When tetragonal Sr<sub>16</sub>RuV<sub>7</sub>O<sub>32</sub> (space group P4/mmm) is calculated with r2SCAN+U, the crystallographic density D<sub>x</sub> is 5.31 g/cm^3 and the decomposition energy (negative if stable) is 40 meV/atom.
When tetragonal Ti<sub>2</sub>Bi (space group I4/mmm) is calculated with r2SCAN+rVV10, the crystallographic density D<sub>x</sub> is 8.26 g/cm^3, the decomposition energy (negative if stable) is 21 meV/atom, the cohesive energy is 4.37 eV per atom and the D(E<sub>F</sub>) is 0.48 per eV per atom.
When tetragonal ZnBeTe<sub>2</sub> (space group P-4m2) is calculated with r2SCAN, the crystallographic density D<sub>x</sub> is 5.36 g/cm^3, the decomposition energy (negative if stable) is 19 meV/atom and the cohesive energy is 2.95 eV per atom.
We ran OFR2 on rhombohedral Hf<sub>2</sub>CN (space group R-3m) and found that its crystallographic density D<sub>x</sub> is 13.28 g/cm^3 and its D(E<sub>F</sub>) is 0.23 per eV per atom.